Calculated properties

- CaPb3 in Pm-3m: GGA-PBE (remark: doubtful: the cell and its end members may not have kept one structure) enthalpy of mixing ΔH_mix with respect to pure Fm-3m calcium and Fm-3m lead -327.2 meV/atom
- CaPb in P4/mmm: GGA-PBEsol (remark: doubtful: the cell and its end members may not have kept one structure) enthalpy of mixing ΔH_mix with respect to pure Fm-3m calcium and Fm-3m lead -570.9 meV/atom